Simulation summary

[r2SCAN + spin-orbit coupling] orthorhombic Cd2HgTe3 in Cmc21, orthorhombic: valence spin splitting = 0.00 meV, conduction spin splitting = 0.00 meV, conduction spin splitting coefficient α = 0.36 eV Å
[r2SCAN + spin-orbit coupling] KLiTlF5 in C2/c: valence spin splitting = 0.00 meV, valence spin splitting coefficient α = 0.00 eV Å, conduction spin splitting = 0.00 meV, conduction spin splitting coefficient α = 0.00 eV Å
[r2SCAN + spin-orbit coupling] triclinic Ba2GaLaSe5 in P-1, triclinic: valence spin splitting = 0.00 meV, valence spin splitting coefficient α = 0.00 eV Å, conduction spin splitting = 0.00 meV, conduction spin splitting coefficient α = 0.00 eV Å
[r2SCAN + spin-orbit coupling] triclinic C16H24CaN6O10S4 in P-1, triclinic: valence spin splitting = 0.00 meV, valence spin splitting coefficient α = 0.00 eV Å, conduction spin splitting = 0.00 meV, conduction spin splitting coefficient α = 0.00 eV Å
[r2SCAN + spin-orbit coupling] K2SrCd2S4 in C2/m: valence spin splitting = 0.00 meV, valence spin splitting coefficient α = 0.00 eV Å, conduction spin splitting = 0.00 meV, conduction spin splitting coefficient α = 0.00 eV Å
[r2SCAN + spin-orbit coupling] monoclinic Cd2OS in Cm, monoclinic: valence spin splitting = 1 meV, conduction spin splitting = 0.00 meV
[r2SCAN + spin-orbit coupling] monoclinic K2Zn(SO4)2·6H2O in P21/c, monoclinic: valence spin splitting = 0.00 meV, valence spin splitting coefficient α = 0.00 eV Å, conduction spin splitting = 0.00 meV, conduction spin splitting coefficient α = 0.00 eV Å
[r2SCAN + spin-orbit coupling] C29H28O4 in I-4: valence spin splitting = 0.00 meV, conduction spin splitting = 0.00 meV